Computed values

Formula; Space group; Theory; E_form [eV per atom]
HfZrMoNi; F-43m; DFT-r2SCAN; -0.20
Sr2MnV2O9H; P21; r2SCAN+U; -2.63